Crystal & Symmetry & Case & Theory & Remark & Result \\
\hline
SnAlAuTe₄ & Imma & - & Boltzmann equation in r2SCAN+rVV10 & without scattering by electrons; metallic, and in good metals electrons carry most of the heat; the lattice part leaves out scattering by electrons, so may be too high & highest-to-lowest directional ratio of lattice thermal conductivity κl at room temperature obtained by solving the BTE with r2SCAN force constants 2.25; lattice thermal conductivity along the least conductive direction at room temperature (BTE, r2SCAN) 0.39 W/m·K; lattice thermal conductivity (κxx + κyy + κzz)/3 at room temperature (r2SCAN, BTE) 0.65 W/m·K \\
Cu₄Zr₅ & I4/mmm & (114) slab & r2SCAN & - & γ_surf 1.9 J m⁻² \\
Pt₂Y₂O₇ & Fd-3m & temperature: 300 & Boltzmann equation in the hybrid HSE06 & - & orientationally averaged κph at room temperature from the BTE with HSE06 force constants 18.47 W/m·K; lattice thermal conductivity along the least conductive direction at room temperature (BTE, HSE06) 18.47 W/m·K; ratio of largest to smallest principal lattice thermal conductivity at room temperature from the phonon Boltzmann equation at the HSE06 level 1.00; mean relative phonon linewidth at room temperature (BTE, HSE06) 1.30 %; HSE06 BTE fraction of phonon thermal conductivity arising from intermode tunneling at room temperature 3.00 % \\
InRh₂Sc & P4/mmm & (101) slab & r2SCAN & - & work function 4.1 eV \\
TiLiO₂ & I4₁/amd & - & r2SCAN & - & ΔHf -2.9 eV per atom \\
HfDy₁₆CaSe₇S₂₀ & Cm & - & r2SCAN & - & mean atomic volume 27 Å³ per atom \\
Sc₄As₃S & Cmmm & - & phonons alone in r2SCAN, at 300 K & - & electronic mean free path ℓ at room temperature from r²SCAN, with any spin–orbit coupling correction included 13.9 nm; phonon-limited electrical resistivity at room temperature 16.65 uOhm cm \\
TaCoSmNaO₆ & Pmn2₁ & - & r2SCAN & - & ΔHf -2.7 eV per atom \\